Simulation summary

r²SCAN+rVV10 gives rhombohedral Fr2HBr (R-3m) a convex hull distance ΔE_hull of 41 meV per atom, a volumetric mass density of 5.33 g/cm3 and a formation energy with SOC of -1.071 eV/atom.
DFT-r2SCAN gives orthorhombic Sn2Y (Cmcm) (remark: metallic, and in good metals electrons carry most of the heat) an electronic thermal conductivity from the Wiedemann–Franz law at 300 K of 35 W/(m K), a ratio of bulk to shear moduli (K/G) of 1.55, a longitudinal wave speed cL of 4.12 km/s, a transverse sound velocity of 2.43 km/s, an average acoustic velocity of 2.69 km/s, a Debye temperature of 269 K and a minimal lattice thermal conductivity (k_min) of 0.56 W/(m K).